Simulation summary

crystal & symmetry & case & functional & result \\
\hline
KRbTl$_{2}$O$_{2}$ & #8 & -0.8% biaxial strain in the (010) plane & r2SCAN+D3(BJ) & calculated E$_{g}$ 1.56 eV \\
Zn2Sn2GeO8 & C2 & - & PBEsol & highest Γ-point phonon frequency of the simulation cell 675.4 cm-1 \\